| Formula | Space group | Theory | Result |
|---|---|---|---|
| CoB | Pnma | DFT-r2SCAN | interband ε2 (0.5 eV) 23; interband ε2 (0.75 eV) 29; interband ε2 (1 eV) 50; interband ε2 (1.25 eV) 53; interband ε2 (1.5 eV) 47; interband ε2 (2 eV) 27 |
| La4RuAg2 | C2/m, no. 12 | DFT-r2SCAN | interband ε2 (0.5 eV) 76; interband ε2 (0.75 eV) 42; interband ε2 (1 eV) 32; interband ε2 (1.25 eV) 26; interband ε2 (1.5 eV) 25; interband ε2 (2 eV) 16 |
| Sr2Pt4AgZn3 | P-4m2, no. 115 | DFT-r2SCAN | interband ε2 (0.5 eV) 40; interband ε2 (0.75 eV) 32; interband ε2 (1 eV) 46; interband ε2 (1.25 eV) 39; interband ε2 (1.5 eV) 25; interband ε2 (2 eV) 15 |
| HfNbMo | Imma, no. 74 | DFT-r2SCAN | interband ε2 (3 eV) 19; interband ε2 (5 eV) 9.0 |
| MgTi2Pt2 | P4/mbm, no. 127 | DFT-r2SCAN | interband ε2 (0.5 eV) 76; interband ε2 (0.75 eV) 52; interband ε2 (1 eV) 34; interband ε2 (1.25 eV) 31; interband ε2 (1.5 eV) 29; interband ε2 (2 eV) 22 |
| Y5Pt3 | P63/mcm, no. 193 | DFT-r2SCAN | interband ε2 (0.5 eV) 68; interband ε2 (0.75 eV) 55; interband ε2 (1 eV) 48; interband ε2 (1.25 eV) 29; interband ε2 (1.5 eV) 26; interband ε2 (2 eV) 18 |
| In2Sn | I4/mmm, no. 139 | DFT-r2SCAN | interband ε2 (3 eV) 5.3; interband ε2 (5 eV) 1.2 |
| La2SnO2 | I4/mmm, no. 139 | DFT-r2SCAN | interband ε2 (0.5 eV) 4.0; interband ε2 (0.75 eV) 1.4; interband ε2 (1 eV) 0.68; interband ε2 (1.25 eV) 0.43; interband ε2 (1.5 eV) 0.31; interband ε2 (2 eV) 0.22 |
| HfZr2Rh2CuAl3 | Amm2, no. 38 | DFT-r2SCAN | interband ε2 (0.5 eV) 15; interband ε2 (0.75 eV) 23; interband ε2 (1 eV) 52; interband ε2 (1.25 eV) 43; interband ε2 (1.5 eV) 35; interband ε2 (2 eV) 25 |
| Pd4Pt2Sn | C2/m, no. 12 | DFT-r2SCAN | interband ε2 (3 eV) 11; interband ε2 (5 eV) 5.7 |
| NbPt14Zn | P4/mmm, no. 123 | DFT-r2SCAN | interband ε2 (0.5 eV) 147; interband ε2 (0.75 eV) 80; interband ε2 (1 eV) 53; interband ε2 (1.25 eV) 44; interband ε2 (1.5 eV) 55; interband ε2 (2 eV) 34 |
| CaNiCN | P4/nmm, no. 129 | DFT-r2SCAN | interband ε2 (0.5 eV) 18; interband ε2 (0.75 eV) 22; interband ε2 (1 eV) 21; interband ε2 (1.25 eV) 12; interband ε2 (1.5 eV) 8.3; interband ε2 (2 eV) 5.4 |
| Ag4Zn15Al | P4/mmm, no. 123 | DFT-r2SCAN | interband ε2 (0.5 eV) 116; interband ε2 (0.75 eV) 91; interband ε2 (1 eV) 70; interband ε2 (1.25 eV) 38; interband ε2 (1.5 eV) 23; interband ε2 (2 eV) 12 |
| YMg4Al2 | Cmmm, no. 65 | DFT-r2SCAN | interband ε2 (3 eV) 12; interband ε2 (5 eV) 3.1 |
| SrMg10Pd2 | Fmmm | DFT-r2SCAN | interband ε2 (3 eV) 5.7; interband ε2 (5 eV) 2.0 |
| PdCd2Ga | P63/mmc, no. 194 | DFT-r2SCAN | interband ε2 (3 eV) 12; interband ε2 (5 eV) 5.1 |
| Pd4Ag4Au5 | I4/m, no. 87 | DFT-r2SCAN | interband ε2 (0.5 eV) 101; interband ε2 (0.75 eV) 40; interband ε2 (1 eV) 28; interband ε2 (1.25 eV) 22; interband ε2 (1.5 eV) 19; interband ε2 (2 eV) 14 |
| Ba2NiC2 | P-3m1, no. 164 | DFT-r2SCAN | interband ε2 (3 eV) 7.5; interband ε2 (5 eV) 4.5 |
| Pt6InGa | P4/mmm | DFT-r2SCAN | interband ε2 (0.5 eV) 29; interband ε2 (0.75 eV) 25; interband ε2 (1 eV) 27; interband ε2 (1.25 eV) 25; interband ε2 (1.5 eV) 27; interband ε2 (2 eV) 40 |
| HfTi5C4 | C2/m | DFT-r2SCAN | interband ε2 (3 eV) 12; interband ε2 (5 eV) 11 |
| Ti4RhPd | Cmmm, no. 65 | DFT-r2SCAN | interband ε2 (0.5 eV) 78; interband ε2 (0.75 eV) 41; interband ε2 (1 eV) 34; interband ε2 (1.25 eV) 33; interband ε2 (1.5 eV) 33; interband ε2 (2 eV) 32 |
| LaIr2Ga2 | P4/nmm, no. 129 | DFT-r2SCAN | interband ε2 (3 eV) 15; interband ε2 (5 eV) 7.4 |
| BaInGa | P-6m2, no. 187 | DFT-r2SCAN | interband ε2 (0.5 eV) 21; interband ε2 (0.75 eV) 19; interband ε2 (1 eV) 16; interband ε2 (1.25 eV) 29; interband ε2 (1.5 eV) 18; interband ε2 (2 eV) 6.0 |
| CaAg5In2 | Immm | DFT-r2SCAN | interband ε2 (0.5 eV) 77; interband ε2 (0.75 eV) 38; interband ε2 (1 eV) 37; interband ε2 (1.25 eV) 28; interband ε2 (1.5 eV) 21; interband ε2 (2 eV) 8.4 |